First-principles data

[GGA-PBE] Pb2SO, sheet (remark: doubtful: the cell and its end members may not have kept one structure): E_mix (reference: PbO and PbS sheets of the same type) = 259.6 meV/atom